rev-vdW-DF2//r2SCAN+rVV10 gives the reaction Si2H6(g) → Si2H5* + H* (dissociative adsorption) at neighbouring atoms of two dimers in one row (bare Si and bare Si) on unpassivated, adsorbate-free Si(001) surface, 2×1 (in-plane supercell area 2.36 nm²) (remark: not checked against measurements) a pre-reaction adsorption energy, negative when bound of -0.61 eV and an E_rxn (product vs. separated reactants) of -2.00 eV.
rev-vdW-DF2//r2SCAN+rVV10 predicts that the ligand transfer F* + Si(CH3)4 → CH3* + SiF(CH3)3, which hands CH3 to a top Si atom (originally bonded to 3 O and 1 F) on F-covered α-cristobalite SiO₂(101), 4.9 F per nm² (1.63 nm² slab cell) (remark: not checked against measurements) has a binding energy of the reactant on the surface before reaction (negative if bound) of -0.29 eV, a ΔE_rxn (separated reactants → separated products) of -0.30 eV, a reaction energy from the separated reactants to the adsorbed products, before desorption of -0.61 eV and a desorption energy of the gaseous reaction product of 0.31 eV.
rev-vdW-DF2//r2SCAN+rVV10 gives the etch step (*Ge)(*GeH)(*Si)SiH + HF(g) → (*Ge)(*GeH)SiHF + *SiH (HF breaking the Si-Si back bond) on Si₀.₅Ge₀.₅(100)-(2×1):H (one H per dimer atom) (Si site with initial bond lengths Si–H 1.49 Å, Si–Si 2.36 Å, Si–Ge 2.40 and 2.45 Å, cleavage of the 2.36 Å bond, 1.22 nm² surface cell) (remark: not checked against measurements; one random arrangement of the alloy) an initial-state adsorption energy Ead (negative for binding) of -0.20 eV and an energy of reaction (infinitely separated reactants to product) of -0.53 eV.
HSE06-D3(BJ)//r2SCAN+rVV10 gives the reaction O-H* + Ru(EtCp)(dmpd) → O-Ru(EtCp)* + Hdmpd (first ligand exchange; dmpd = 2,4-dimethylpentadienyl) on hydroxylated α-Al₂O₃(0001) surface (15.3 bridging OH nm⁻²) (in-plane supercell area 1.37 nm²) (remark: not checked against measurements) a pre-reaction adsorption energy, negative when bound of -1.17 eV, a ΔE_rxn from the separated reactants to the separated products of 0.80 eV, an overall reaction energy at the best site found, separated reactants to separated products of 0.41 eV and a reaction energy from separated reactants to adsorbed products, before desorption of 1.19 eV.
rev-vdW-DF2//r2SCAN+rVV10 gives the etch step NF3(g) → F (on 1 Re) + NF2 (on 1 Re) (NF3 breaking its N-F bond) on Re (0001) surface, no adsorbates (1.05 nm² slab cell) (remark: not checked against measurements) a binding energy of the reactant on the surface before reaction (negative if bound) of -0.43 eV and a product energy with respect to the separated reactants of -2.85 eV.
r2SCAN+rVV10 predicts that the reaction AsH3(g) → AsH2* + H* (dissociative adsorption) at the two atoms of one dimer (bare Ge and bare Ge) on otherwise Cl-covered Ge(001)-2×1 (2.56 nm² cell) (remark: not checked against measurements) has a pre-reaction adsorption energy, negative when bound of -1.27 eV and an E_rxn (product vs. separated reactants) of -1.96 eV.
ωB97M-V//r2SCAN+rVV10 gives the ligand transfer F* + BCl3 → Cl* + BFCl2, which hands Cl to a top Hf atom (originally bonded to 5 F and 3 O; already with 2 Cl in place of as many F; already 2.8 Å from its original site) on fluorinated m-HfO₂(1̄11) with 18.3 F/nm² (1.31 nm² slab cell) (remark: not checked against measurements; the starting surface has a lower form; the surface is metastable, as it has a lower form) a binding energy of the reactant on the surface before reaction (negative if bound) of -0.97 eV and a ΔE_rxn (separated reactants → separated products, lowest-energy surface configuration found) of -0.46 eV.
ωB97M-V//r2SCAN+rVV10 predicts that the ligand transfer F* + GeCl4 → Cl* + GeFCl3, which hands Cl to a top In atom (originally bonded to 6 F) on InF₃(011̄2) (1.17 nm² slab cell) (remark: not checked against measurements) has a binding energy of the reactant on the surface before reaction (negative if bound) of -0.47 eV, a ΔE_rxn (separated reactants → separated products) of -0.23 eV, a reaction energy from the separated reactants to the adsorbed products, before desorption of -0.61 eV and a desorption energy of the gaseous reaction product of 0.37 eV.
rev-vdW-DF2//r2SCAN+rVV10 predicts that the reaction SiCl3CH3(g) → SiCl2CH3* + Cl* (dissociative adsorption) at two neighbouring atoms of a step's edge (bare Si and bare Si) on H-covered 4H-SiC(0001̄) with bilayer steps, apart from the reacting sites (in-plane supercell area 2.62 nm²) (remark: not checked against measurements; a structure isn't fully relaxed; its electronic state is in doubt) has a pre-reaction adsorption energy, negative when bound of -0.43 eV and an E_rxn (product vs. separated reactants) of -2.85 eV.